We ran r2SCAN+rVV10 on v_Cu (q = 0) in monoclinic CuHg2InSe4 (Cm) (Cu-rich) and found that its E_form is 0.56 eV.

We ran r2SCAN on v_Se (q = 0) in triclinic Na3LiMo6Se8 (P-1) (Se-rich) and found that its E_form is 3.16 eV.

We ran r2SCAN on v_Zn (q = 0) in tetragonal Ni5PtZn2 (I4/mmm) (Zn-rich) and found that its E_form is 2.28 eV.

We ran r2SCAN+rVV10 on a neutral Se vacancy in Sr4AcAsSe4 (I4/m) (Se-rich) and found that its E_form is 5.24 eV.

We ran r2SCAN on a neutral Mn vacancy in MnRh2Ga3 (P-3m1) (Mn-rich) and found that its E_form is -0.56 eV.

When a neutral O vacancy in Co3Al2Si3O12 (Ia-3d) (O-rich) is calculated with r2SCAN+U, the E_form is 6.23 eV.

When a neutral Se vacancy in Y2ZnSe4 (P63mc) (Se-rich) is calculated with r2SCAN+rVV10, the E_form is 3.84 eV.

We ran r2SCAN on a neutral Sr vacancy in SrIr4Sn6 (I-42m) (Sr-rich) and found that its E_form is 2.66 eV.

We ran r2SCAN on v_N (q = 0) in monoclinic CaHf4N6 (P2/m) (N-rich) and found that its E_form is 3.80 eV.

When a neutral O vacancy in Cd2AlTaO6 (R3) (O-rich) is calculated with r2SCAN, the E_form is 4.79 eV.

We ran r2SCAN on a neutral Ga vacancy in ScZrAgGa (F-43m) (Ga-rich) and found that its E_form is 2.63 eV.

When v_O (q = 0) in orthorhombic BiCoGeO5 (Pbam) (O-rich) is calculated with r2SCAN+U, the E_form is 2.57 eV.

We ran r2SCAN+U on a neutral V vacancy in V3(PO4)2 (P4332) (V-rich) and found that its E_form is 2.18 eV.

When a neutral O vacancy in KBa3Sr4Ir4Ta4O24 (P-42m) (O-rich) is calculated with r2SCAN, the E_form is 4.45 eV.

When v_Li (q = 0) in rhombohedral LiPt (R-3m) (Li-rich) is calculated with r2SCAN, the E_form is 1.08 eV.

We ran r2SCAN+rVV10 on v_Se (q = 0) in tetragonal Ba6Al2Se9 (I4/m) (Se-rich) and found that its E_form is 3.95 eV.

We ran r2SCAN on v_S (q = 0) in tetragonal Zn15Co16TiS32 (P-4) (S-rich) and found that its E_form is 3.89 eV.

When v_C (q = 0) in monoclinic Ti2Cr2C3 (C2/m) (C-rich) is calculated with r2SCAN, the E_form is 1.61 eV.

When a neutral S vacancy in Na2Ba7Si2S7 (P31m) (S-rich) is calculated with r2SCAN, the E_form is 4.45 eV.

When v_O (q = 0) in monoclinic Pb4PtIr3O14 (C2/m) (O-rich) is calculated with r2SCAN, the E_form is 2.02 eV.

We ran r2SCAN+rVV10 on a neutral Bi vacancy in Bi2S3 (R-3m) (Bi-rich) and found that its E_form is 3.11 eV.

We ran r2SCAN on v_N (q = 0) in monoclinic Ta29AsN50 (Cm) (N-rich) and found that its E_form is -0.78 eV.

When a neutral N vacancy in Al7C3N3 (P63mc) (N-rich) is calculated with r2SCAN, the E_form is 5.19 eV.

We ran r2SCAN on v_N (q = 0) in triclinic Li25Zr12CN23 (P1) (N-rich) and found that its E_form is 4.11 eV.